Computed values

We ran r2SCAN meta-GGA on the (110) surface of Cs3W2Si2N8 in I-42d and found that its surface energy is 1.0 J/m².

When the (010) surface of Zr36Ni11PbN12 in Pmm2 (no spin) is calculated with r2SCAN meta-GGA, the surface energy is 2.0 J/m².

We ran DFT (PBEsol) on a (001) slab of KBaPt3AuTl2In2 in Pm and found that its surface energy is 0.6 J/m².

We ran r2SCAN meta-GGA on the (101) surface of NaSr15Ir8Ta8O48 in I-4 and found that its surface energy is 1.6 J/m².

When a (101) slab of BaNiO2 in Pnma (nonmagnetic calculation) is calculated with r2SCAN+rVV10, the surface energy is 1.4 J/m².

We ran r2SCAN meta-GGA on a (100) slab of ZrAg3 in I4/mmm and found that its surface energy is 1.3 J/m².

We ran r2SCAN meta-GGA on a (310) slab of Li7BiS2 in C2/m and found that its surface energy is 0.3 J/m².

We ran r2SCAN meta-GGA on a (30-1) slab of Hf2V3N5 in C2/m and found that its surface energy is 1.6 J/m².

We ran r2SCAN meta-GGA on a (100) slab of WIr in Pnma and found that its surface energy is 3.1 J/m².

When a (0001) slab of CuAu4 in R-3m is calculated with r2SCAN meta-GGA, the surface energy is 0.8 J/m². As measured, Cu0.2Au0.8 (alloy) has a mean surface energy of 1.14 J/m² (1123 K).

When a (011) slab of ErRh3Ge2 in Imma is calculated with r2SCAN meta-GGA, the surface energy is 1.8 J/m².

When a (11-23) slab of Mg5Rh4Hg2 in R-3m is calculated with r2SCAN meta-GGA, the surface energy is 1.3 J/m².

We ran r2SCAN meta-GGA on a (211) slab of Mg3Cu2Al in Fd-3m and found that its surface energy is 1.2 J/m².

We ran r2SCAN+rVV10 on a (0001) slab of NbSe2 (niobium diselenide) in P-62c and found that its surface energy is 0.1 J/m².

When the (101) surface of CaBe2As2 in Pnma is calculated with r2SCAN+rVV10, the surface energy is 0.9 J/m².

When a (210) slab of antiperovskite Ca3BiN is calculated with r2SCAN meta-GGA, the surface energy is 1.1 J/m².